DFT results

With derived from the RPA on formation and cohesion (on r2SCAN's orbitals), we obtain for InSc2 (P63/mmc) an E_form(RPA) of the compound, normalized to one In atom of -1.16 eV.